First-principles data

ordered AlSb0.125As0.875 in F-43m, vanadium substitutional on aluminum, ordered alloy, 16e site, 3 As + 1 Sb neighbours at a mean 2.49 Å by r²SCAN with HSE06 band edges (remark: less sure for a partly filled d or f shell; this method missed its lab check) -> transition level above valence band (+1/0) 0.13 eV, transition level below conduction band (+1/0) 1.52 eV
B4C in Cm, interstitial manganese atom by r²SCAN with HSE06 band edges (remark: a lower state may be missing; less sure for a partly filled d or f shell; the host's gap may be too narrow) -> transition level above valence band (-1/-2) 3.36 eV, transition level below conduction band (-1/-2) 0.44 eV
zircon-type ZrSiO4, interstitial cobalt atom by r²SCAN with HSE06 band edges (remark: a lower state may be missing; less sure for a partly filled d or f shell; the carriers may be the host's own; a charge may not be stable; the host's gap may be too narrow) -> transition level above valence band (-1/-3) 6.13 eV, transition level below conduction band (-1/-3) 0.32 eV
rhombohedral TiBaO3, interstitial ruthenium atom by G0W0@r²SCAN + r²SCAN relaxation energies (remark: a lower state may be missing; less sure for a partly filled d or f shell; the host's gap is unsure; not converged with the cell's size; not checked against measurements) -> transition level above valence band (+1/0) 3.16 eV
hafnon (HfSiO4), fluorine substitutional on oxygen, M_tot = 0 μ_B at q = +1, M_tot = 1 μ_B at q = 0 by HISS (remark: one charge is never the lowest (negative U); this method missed its lab check) -> transition level above valence band (+1/0) 7.04 eV, transition level below conduction band (+1/0) 1.17 eV
wurtzite AlN in P63mc, B on Al's site next to Zr on Al's site, in its lowest form at each charge by DD-r²SCAN (remark: not checked against measurements) -> transition level above valence band (+1/0) 4.86 eV, pressure coefficient of the transition level's height above the valence band (+1/0) 7 meV/GPa, pressure coefficient of the transition level's depth below the conduction band (+1/0) 37 meV/GPa
interstitial Mn in a-SiCN:H with 39 at.% H, lowest-energy site per supercell, averaged over supercells by r²SCAN (remark: not checked against measurements; the glass is a bond-switching model; charge or spin leaves the guest in some cells; inside a band) -> transition level above valence band (+3/+2) -1.09 eV
ordered Mg0.5Zn0.5Se in P-4m2, erbium substitutional on zinc, chemically ordered alloy by HSE06 + a hydrogenic model with r²SCAN's band mass (remark: the host's gap may be too narrow; this method missed its lab check; 4f levels left out) -> transition level above valence band (+1/0) 2.90 eV, transition level below conduction band (+1/0) 0.04 eV
alpha-Al2O3 in R-3c, carbon substitutional on oxygen, net magnetization 1 μB (q = -1), 0 μB (q = -2), metastable geometry for q = -2 by HSE -> transition level above valence band (-1/-2) 5.57 eV, transition level below conduction band (-1/-2) 2.54 eV
c-BAs, silver substitutional on boron by r²SCAN with HSE06 band edges (remark: less sure for a partly filled d or f shell; a charge may not be stable) -> transition level above valence band (-1/-2) 1.55 eV, transition level below conduction band (-1/-2) 0.28 eV
an extra Mo atom in borophosphosilicate glass with three B and two P to 14 Si, mean over cells' lowest sites by PBEsol on r²SCAN geometries (remark: not checked against measurements; the glass is a bond-switching model) -> transition level above valence band (+3/+2) 0.40 eV, transition level above valence band (+2/0) 1.59 eV
ferroelectric orthorhombic HfO2, rhenium substitutional on hafnium by DD-RSH-CAM (remark: spin-orbit coupling matters here, and is left out; less sure for a partly filled d or f shell; an unsure finite-size correction) -> transition level above valence band (-3/-5) 5.94 eV, transition level below conduction band (-3/-5) 1.19 eV
α-quartz SiO2, carbon–fluorine defect pair (C_{O}–F_{O}), net magnetization 1 μB (q = +2), 0 μB (q = +1), metastable geometry for q = +1 by DD-r²SCAN (remark: one charge is never the lowest (negative U); a lower electronic state was found; the pair isn't bound at some charges) -> transition level above valence band (+2/+1) 4.35 eV, transition level below conduction band (+2/+1) 6.23 eV
sellaite (MgF2), selenium substitutional on fluorine by HSE (remark: an unsure finite-size correction; the carriers may be the host's own; a charge may not be stable; the host's gap may be too narrow; not checked against measurements) -> transition level above valence band (+5/+4) 0.47 eV, transition level below conduction band (+5/+4) 8.99 eV
double C substitution at adjacent upper and lower Se sites of an isolated 2H-WSe2 monolayer by HSE (remark: such values missed their lab check) -> transition level above valence band (-1/-2) 1.81 eV, transition level below conduction band (-1/-2) 0.27 eV, transition level relative to the vacuum level (-1/-2) -3.67 eV
hexagonal La2O3 in P-3m1, Sr on La's site, net spin 2 μB at charge +1 and 1 μB at charge 0 by DD-r²SCAN (remark: the same atoms are lower as another defect; the host itself traps this carrier about as well) -> transition level above valence band (+1/0) 0.90 eV, transition level below conduction band (+1/0) 5.13 eV
B-Nb2O5 in C2/c, interstitial nickel atom by HSE (remark: a lower state may be missing; less sure for a partly filled d or f shell; a charge may not be stable; the host's gap is unsure; this method missed its lab check) -> transition level above valence band (+1/0) 4.05 eV, transition level below conduction band (+1/0) 0.03 eV
Al7BN8 in Cm, cerium substitutional on boron, chemically ordered alloy by r²SCAN with HSE06 band edges (remark: less sure for a partly filled d or f shell; the host's gap may be too narrow; not checked against measurements) -> transition level above valence band (+1/0) 2.58 eV, transition level below conduction band (+1/0) 2.50 eV
wurtzite GaN in P6_3mc, iron–nitrogen defect pair (Fe_{Ga}–N_{i}), M_tot = 4 μ_B at q = 0, M_tot = 3 μ_B at q = -1 by r²SCAN (remark: this method missed its lab check) -> transition level above valence band (0/-1) 2.29 eV, transition level below conduction band (0/-1) 0.08 eV
β-Ga2O3 in C2/m, Mg on Ga's site next to Si on Ga's site, in its lowest form at each charge by HSE (remark: not checked against measurements) -> transition level above valence band (+1/0) 0.49 eV, pressure coefficient of the transition level's height above the valence band (+1/0) -7 meV/GPa, pressure coefficient of the transition level's depth below the conduction band (+1/0) 54 meV/GPa
sphalerite (ZnS), phosphorus substitutional on sulfur by DD-RSH-CAM (remark: this method missed its lab check) -> transition level above valence band (0/-1) 1.43 eV, transition level below conduction band (0/-1) 2.66 eV [measured: ZnS (phase not stated): defect level above the valence band = 550 meV, or 0.55 eV (for P, acceptor)]
ordered AlSb0.5As0.5 in P-4m2, cobalt substitutional on aluminum, chemically ordered alloy by HSE (remark: spin-orbit coupling matters here, and is left out; less sure for a partly filled d or f shell; this method missed its lab check) -> transition level above valence band (0/-1) 0.32 eV, transition level below conduction band (0/-1) 1.02 eV
Si2CN4 in Aea2, copper substitutional on silicon by r²SCAN with HSE06 band edges (remark: less sure for a partly filled d or f shell; an unsure finite-size correction; the carriers may be the host's own; a charge may not be stable; the host's gap may be too narrow; this method missed its lab check) -> transition level above valence band (-2/-3) 4.66 eV, transition level below conduction band (-2/-3) 1.11 eV
macedonite (TiPbO3), interstitial manganese atom by HSE (remark: a lower state may be missing; less sure for a partly filled d or f shell; the host's gap is unsure; this method missed its lab check) -> transition level above valence band (+3/+2) 1.90 eV, transition level below conduction band (+3/+2) 1.21 eV, transition level above valence band (+2/+1) 2.81 eV, transition level below conduction band (+2/+1) 0.30 eV
ZnGaInO4 in P2/m, magnesium–zinc defect pair (Mg_{Zn}–Zn_{Ga}), no cation disorder, net spin moment per supercell 1 μB in charge state 0 and 0 μB in charge state -1 by HISS (remark: this method missed its lab check) -> transition level above valence band (0/-1) 1.15 eV, transition level below conduction band (0/-1) 2.90 eV
two O atoms substituting for neighbouring Te atoms in the same atomic plane of free-standing monolayer 2H-MoTe2 by HSE (remark: the defect holds the carrier little better than the perfect sheet does; such values missed their lab check) -> transition level above valence band (-1/-2) 1.89 eV, transition level below conduction band (-1/-2) -0.32 eV, transition level relative to the vacuum level (-1/-2) -3.32 eV
Al4Sb3As in P-43m, interstitial Na, an ordered alloy by HSE06 + a hydrogenic model with r²SCAN's band mass (remark: a lower state may be missing; spin-orbit coupling matters here, and is left out; this method missed its lab check) -> transition level above valence band (+1/0) 1.40 eV, transition level below conduction band (+1/0) 0.02 eV
Dy2O3 in Ia-3, Cu on Dy's site, on the 8a site with 6 O neighbours at a mean 2.28 Å by HSE (remark: less sure for a partly filled d or f shell; the host's gap may be too narrow; this method missed its lab check) -> transition level above valence band (0/-1) 1.72 eV, transition level below conduction band (0/-1) 3.75 eV, transition level above valence band (-1/-2) 3.60 eV, transition level below conduction band (-1/-2) 1.87 eV
galena (PbS) in Fm-3m, interstitial nitrogen atom by DD-RSH-CAM (remark: a lower state may be missing; spin-orbit coupling matters here, and is left out; a less sure level; this method missed its lab check) -> transition level above valence band (0/-1) 0.06 eV, transition level below conduction band (0/-1) 0.52 eV
ordered Ga0.25Al0.75P in P-43m, interstitial zinc atom, chemically ordered alloy by HSE (remark: a lower state may be missing; the guest may have taken a host atom's site; this method missed its lab check) -> transition level above valence band (+2/0) 1.42 eV, transition level below conduction band (+2/0) 0.89 eV
free-standing single layer of 1T-SnSe2 with one adsorbed indium atom by rev-vdW-DF2 (remark: such values missed their lab check) -> transition level above valence band (+2/+1) -1.02 eV, transition level below conduction band (+2/+1) 1.74 eV, transition level relative to the vacuum level (+2/+1) -7.20 eV
ordered Hf0.5Zr0.5O2 in P-1, cadmium substitutional on hafnium, chemically ordered alloy by DD-RSH-CAM -> transition level above valence band (0/-2) 2.04 eV, transition level below conduction band (0/-2) 4.49 eV